| formula | symmetry | method | largest atomic moment [μB] | magnetisation [T] | lead of parallel spins over the best other order [meV per magnetic atom] |
|---|---|---|---|---|---|
| CoMgO6Si2 | C2/c, no. 15 | r2SCAN+U | 2.58 | 0.00 | -1 |